Computed values

## W3Si4 [I4/mmm, tetragonal]
HISS+SOC results
volume: 13.5 Å³/atom

## Cu2Al3 [P-3m1, trigonal]
PBEsol results
volume: 14.5 Å³/atom

## Ca4Bi2O [I4/mmm, tetragonal]
PBEsol+D3(BJ) results
volume: 24.6 Å³/atom

## SrP3 [C2/m, monoclinic]
r2SCAN results
volume: 22.6 Å³/atom

## Heusler Co2MnGa [Fm-3m, cubic], +3% uniaxial strain along [111]
PET-OMat-S (machine-learned potential) results
volume: 11.7 Å³/atom

## Cu2InScSe3S [P1]
LDA results
volume: 22.4 Å³/atom

## CoNi5 [P4/mmm, tetragonal], -0.8% uniaxial strain along [110]
HSE03 results
volume: 11.1 Å³/atom

## Ru2Ge [P-62m, hexagonal]
PET-OMAD-S (machine-learned potential) results
volume: 14.0 Å³/atom

## Mg3ZnSeTe3 [Cm]
SOGGA results
volume: 29.9 Å³/atom

## Li2ReCl6 [R-3, rhombohedral]
rVV10 results
volume: 21.4 Å³/atom

## cobalt digermanide [Cmce, orthorhombic], +3% biaxial strain in the (100) plane
PET-MAD-S 1.6 (machine-learned potential) results
volume: 14.6 Å³/atom

## ordered Cs0.5Rb0.5CaSb [P4mm, tetragonal]
r2SCAN results
volume: 42.5 Å³/atom